## Ag2CaP4O12 in No. 125
r2SCAN + SOC results
valence-band spin splitting: 0.00 meV
linear-in-k valence-band spin-splitting parameter: 0.00 eV Å
conduction-band spin splitting: 0.00 meV
coefficient α of the linear-in-k spin splitting in the conduction band: 0.00 eV Å

## FeNa5O4 in No. 61
r2SCAN+U results
electron mass parallel to the b-axis: 0.50 m_e
electron effective mass along a: 0.51 m_e
effective mass of electrons along the crystallographic c axis: 0.51 m_e

## PtAm in No. 63
r2SCAN results
average Bader charge of Am: 1.26 e
average Bader charge of Pt: -1.26 e

## AuScTe2 in P21/c
r2SCAN+rVV10 results
bandgap pressure coefficient α_P: -117 meV/GPa
calculated ∂E_g/∂(ln V): 2.68 eV
calculated derivative of the smallest direct gap with respect to ln V: 2.68 eV
incompressibility K: 22.9 GPa

## ordered Ta0.75Nb0.25Mo2 in No. 71
r2SCAN results
wavelength of the dip in R(λ): 530 nm
reflectivity at the dip: 54 %

## U3O8 in No. 65
r2SCAN+U results
VB1–VB2 splitting in the spin channel of the VBM: 0.00 eV

## TlF5 in No. 8
r2SCAN+rVV10 results
formation energy per atom: -1.3 eV atom⁻¹

## Zn5CuPd6 in No. 65
r2SCAN results
⟨V_Bader⟩(Pd): 16.4 Å^3
⟨V_Bader⟩(Cu): 11.4 Å^3
⟨V_Bader⟩(Zn): 11.1 Å^3

## CuGe2SiAs4 in No. 42
r2SCAN results
magnitude of e²qQ/h at the Ge site: 10.6 MHz
maximum germanium nuclear quadrupole resonance (NQR) frequency: 1.76 MHz
silicon electric field gradient (V_zz): -0.85 ×10²¹ V/m²
η_Q(Si): 0.03

## SrAg5F8 in I-4m2
r2SCAN results
formation energy per atom: -1.8 eV atom⁻¹

## Mg3Au4Zn4 in Immm
r2SCAN results
N(E_F) including spin-orbit coupling: 0.31 per eV per atom

## Hf2ZrNi3PdAs4 in Pm
r2SCAN results
hafnium 5d occupation number per atom: 3.1
barycentre of the filled part of the Hf 5d band referenced to the Fermi energy: -3.38 eV
zirconium 4d occupation number per atom: 3.2
barycentre of the filled part of the Zr 4d band referenced to the Fermi energy: -3.08 eV
nickel 3d occupation number per atom: 8.9
barycentre of the filled part of the Ni 3d band referenced to the Fermi energy: -2.28 eV

## Au3MgCa3 in No. 63
r2SCAN results
formation energy per atom: -0.7 eV atom⁻¹

## LaRu2As2 in P4/nmm
r2SCAN results
lanthanum 5d density of states at the Fermi energy per eV per lanthanum atom: 0.62
lanthanum 4f density of states at the Fermi energy per eV per lanthanum atom: 0.10
ruthenium 4d density of states at the Fermi energy per eV per ruthenium atom: 0.77
arsenic 4s density of states at the Fermi energy per eV per arsenic atom: 0.048
arsenic 4p density of states at the Fermi energy per eV per arsenic atom: 0.30

## In3Hf2Mg in No. 65
r2SCAN results
remark: metallic, and in good metals electrons carry most of the heat
B/G: 1.65
speed of sound (longitudinal): 4.16 km s⁻¹
transverse speed of sound: 2.41 km s⁻¹
average acoustic velocity: 2.67 km s⁻¹
Debye temp.: 287 K
lower limit of lattice thermal conductivity: 0.65 W/m-K

## Ba3MgGeN4 in Pnna
r2SCAN shifted to the HSE06 gap results
long-wavelength refractive index: 2.40
high-frequency dielectric constant: 5.78
index of refraction at 589 nm: 2.57
zero-frequency electronic birefringence Δn(0): 0.029
birefringence Δn at 589 nm: 0.042
threshold energy for direct absorption of 1 per micrometer: 2.99 eV

## UTl2KCl6 in No. 12
r2SCAN+U results
magnetization M: 0.3 μB/atom

## La2Ni3RhGa4 in P-4m2
r2SCAN results
average Bader charge of La: 1.53 e
average Bader charge of Ni: -0.63 e
average Bader charge of Rh: -0.88 e
average Bader charge of Ga: -0.07 e

## Ir5YSi2 in No. 71
r2SCAN results
density of electronic states at ε_F: 0.70 per eV per atom

## PdCoLa2N in No. 123
r2SCAN results
formation energy per atom: -0.8 eV atom⁻¹

## Sn2Cu2Mg2La in No. 166
r2SCAN results
wavelength of the dip in R(λ): 630 nm
reflectivity at the dip: 40 %

## BiNb6Sb in No. 200
r2SCAN results
average Bader charge of Nb: 0.35 e
average Bader charge of Bi: -0.99 e
average Bader charge of Sb: -1.11 e

## pyrite-type Ir3Te8 in No. 148
r2SCAN+rVV10 results
11 component of the elastic stiffness tensor in Voigt notation: 150 GPa
12 component of the elastic stiffness tensor in Voigt notation: 41.9 GPa
13 component of the elastic stiffness tensor in Voigt notation: 47.0 GPa
33 component of the elastic stiffness tensor in Voigt notation: 150 GPa
44 component of the elastic stiffness tensor in Voigt notation: 71.1 GPa
14 component of the elastic stiffness tensor in Voigt notation: 11.0 GPa

## Cr8GaZn3S16 in No. 160
r2SCAN results
plasma frequency: 1.58 eV
rms Fermi velocity ⟨v_F²⟩^(1/2): 2.65 ×10⁵ m/s
electrical resistivity times electron MFP: 55.8 ×10⁻¹⁶ Ω m²
lowest plasma frequency ω_p: 1.31 eV
plasma frequency along the direction where it is highest: 1.70 eV
figure of merit ρλ along the optimal transport axis: 50.7 ×10⁻¹⁶ Ω m²

## AgLaPF in No. 129
r2SCAN results
bulk modulus B_0: 100 GPa

## RuKP in No. 129
r2SCAN+rVV10 results
formation energy per atom: -0.6 eV atom⁻¹

## CaBeZr2N4 in Cmcm
HSE06 results
calculated E_gap: 1.4 eV

## W5Ir6Pt in Immm
r2SCAN results
tungsten 5d density of states at the Fermi energy per eV per tungsten atom: 0.53
iridium 5d density of states at the Fermi energy per eV per iridium atom: 0.35
platinum 5d density of states at the Fermi energy per eV per platinum atom: 0.49

## Mg6GeO8 in No. 225
r2SCAN results
B/G: 1.34
speed of sound (longitudinal): 8.80 km s⁻¹
transverse speed of sound: 5.38 km s⁻¹
average acoustic velocity: 5.94 km s⁻¹
Debye temp.: 826 K
lower limit of lattice thermal conductivity: 2.4 W/m-K

## Y2Pt5Si2 in P4/mmm
r2SCAN results
volume per atom: 17 A^3/atom

## CeIrH4 in C2/c
HSE06 results
calculated direct gap E_g^dir: 2.23 eV

## InGa3Sn3 in R-3
r2SCAN results
indium 5s occupation number per atom: 1.2
barycentre of the filled part of the In 5s band referenced to the Fermi energy: -4.91 eV
indium 5p occupation number per atom: 1.7
barycentre of the filled part of the In 5p band referenced to the Fermi energy: -3.81 eV
gallium 4s occupation number per atom: 1.2
barycentre of the filled part of the Ga 4s band referenced to the Fermi energy: -5.84 eV